According to r2SCAN+rVV10, a (010) slab of monoclinic MnGa₂O₄ (manganese gallium oxide) (space group #12) (7.5 Å thick layer) (remark: not the ground state) has an ionisation energy of 4.76 eV.
At the DFT (LDA) level, the (11-20) surface of CsRbO (space group R3m) (6.2 Å film) shows an ionisation energy of 2.68 eV.
According to HISS, a (001) slab of scheelite lutetium orthoniobate (5.4 Å thick layer) has an ionisation energy of 9.13 eV.
According to optB88-vdW, a (110) slab of orthorhombic PtSr₂H₆ (space group #64) (10.3 Å thick layer) has an ionisation energy of 3.85 eV.
According to DFT-PBEsol, a (100) slab of tetragonal AuCuCs₂I₆ (space group #139) (8.1 Å thick layer) has an ionisation energy of 5.92 eV.
According to r2SCAN+SOC, a (0001) slab of hexagonal InCa₃N₃ (space group #176) (7.5 Å thick layer) has an ionisation energy of 4.08 eV.
At the rMS-RPBEl level, the (101) surface of RbSrCl2Br (space group P4/mbm) (7.0 Å film) (remark: doubtful: the cells may differ in a second way, such as a distortion that only some of them made, so their differences needn't come from the stated change) shows an ionisation energy of 5.91 eV.
At the DFT-r2SCAN level, a (100) slab of tetragonal CoNa₃O₂ (space group #136) (13.9 Å thick layer) shows an ionisation energy of 2.45 eV.
According to rVV10, a sheet of Sc2CF2 (space group P-3m1) (2 layers) has an ionisation energy of 5.11 eV.
According to HISS, a (100) slab of tetragonal NbNaK₂Se₄ (space group #121) (4.0 Å thick layer) has an ionisation energy of 6.44 eV.
According to MS-B86bl, the (10-10) surface of Ag3AuSe2 (space group R32) (8.4 Å film) has an ionisation energy of 5.23 eV.
At the DFT-HSE06 level, a (100) slab of monoclinic VAgBaTe₃ (space group #11) (7.8 Å thick layer) shows an ionisation energy of 4.93 eV.
At the DFT (LDA) level, the (11-20) surface of SnGeSeTe (space group R3m) (10.5 Å film) shows an ionisation energy of 4.94 eV.
At the DFT-HSE06 level, a (010) slab of monoclinic Cu₂Ag₂TeO₆ (space group #12) (8.8 Å thick layer) (remark: not the ground state) shows an ionisation energy of 5.95 eV.
At the r2SCAN+D3(BJ) level, a (010) slab of monoclinic Zn₃Cd₂Se₂Te₃ (space group #8) (8.6 Å thick layer) shows an ionisation energy of 5.68 eV.
According to r2SCAN+D3(BJ), an atomically thin sheet of monoclinic ordered GaSe₀.₅S₀.₅ (space group #8) (2 layers thick) (remark: doubtful) has an ionisation energy of 5.82 eV.
At the DFT-r2SCAN level, a (110) slab of tetragonal Ga₂GeTe (space group #122) (4.2 Å thick layer) shows an ionisation energy of 5.25 eV.
According to HSEsol, a (010) slab of monoclinic ZnCu₂SiSSe₃ (space group #8) (7.7 Å thick layer) has an ionisation energy of 6.14 eV.
According to HISS, an atomically thin sheet of 4H-silver(I) iodide (2 layers thick) has an ionisation energy of 6.71 eV.
According to DFT-PBEsol, the (11-20) surface of BeCd4SSe4 (space group R3m) (8.2 Å film) has an ionisation energy of 5.82 eV.
According to DFT (LDA), the (100) surface of Li2WO4-IV (space group C2/c) (9.8 Å film) has an ionisation energy of 6.07 eV.
At the vdW-DF-cx level, a (100) slab of orthorhombic SrMoO₄ (strontium molybdate(VI)) (space group #63) (11.4 Å thick layer) shows an ionisation energy of 7.44 eV.
According to r2SCAN+rVV10, an atomically thin sheet of CoC₄N₂H₄Cl₂ (remark: doubtful: the run may have ended in a false, metastable or unconverged electronic or spin state) has an ionisation energy of 4.88 eV.
At the LDA+U level, a sheet of Sn2NiF6 (space group P-3) (2 layers) shows an ionisation energy of 7.04 eV.